{"compound": "orthorhombic Sr-Mg-In-Al compound SrMgInAl2", "space_group": "No. 44", "system": "Ca substitutional on Sr (Ca_Sr), sublattice concentration 1/9", "method": "HSE06", "density of states within about 0.4 eV of the Fermi level [states/eV per atom]": 0.240}
{"compound": "tetragonal La2FeGaC (lanthanum iron gallium carbide)", "space_group": "No. 123", "method": "HSE06", "calculated band gap [eV]": 0.00}
{"compound": "tetragonal Ca4FeO5 (calcium iron oxide)", "space_group": "No. 87", "system": "(110) facet, thickness t = 10.4 Å", "method": "HISS", "remark": "doubtful: the result may have an error that comes from the set-up or the analysis", "largest spin moment on one atom [μB]": 3.522}
{"compound": "orthorhombic La-Pt-Ni compound La4PtNi3", "space_group": "No. 25", "method": "PET-OMat-S (machine-learned potential)", "elastic Debye temperature [K]": 141.8}
{"compound": "Ti2Ni3Si4", "space_group": "P-3m1", "system": "(11-20) surface, 3.8 Å film", "method": "HSE06", "calculated band gap [eV]": 0.00}
{"compound": "orthorhombic CaBi2O4 (calcium bismuth oxide)", "space_group": "No. 43", "system": "(010) facet, thickness t = 11.9 Å", "method": "SOGGA", "calculated smallest direct gap [eV]": 2.445}
{"compound": "hexagonal Sr-Pd-In compound SrPd2In", "space_group": "No. 194", "system": "(10-10) facet, thickness t = 7.9 Å", "method": "HSE06", "remark": "doubtful: it includes the strain energy of another functional's geometry", "surface energy [J/m2]": 1.03}
{"compound": "triclinic Ba8ZnHg3O12 (barium zinc mercury oxide)", "space_group": "No. 1", "method": "HSE06", "mean distance from Hg to its 4 nearest neighbours [Å]": 2.243}
{"compound": "AuCu", "space_group": "Pm-3m", "system": "(110) surface, 10.8 Å film", "method": "rev-vdW-DF2", "density of states within about 0.2 eV of the Fermi level [states/eV per atom]": 0.347}
{"compound": "rhombohedral In6O (indium oxide)", "space_group": "No. 166", "system": "F substitutional on O (F_O), sublattice concentration 1/4", "method": "PBEsol", "remark": "doubtful", "density of states within about 0.4 eV of the Fermi level [states/eV per atom]": 0.433}
{"compound": "Mg2Zn4S5Se", "space_group": "Cm", "system": "neutral S vacancy (site 3 of 5), 36-atom cell, from the pure elements", "method": "r2SCAN+D3(BJ)-ATM", "formation energy [eV]": 4.21}
{"compound": "MgCdZn6O8", "space_group": "P3m1", "system": "neutral O vacancy (site 4 of 4), 32-atom cell, from the pure elements", "method": "HSE06", "remark": "doubtful: it includes the strain energy of another functional's geometry", "formation energy [eV]": 3.44}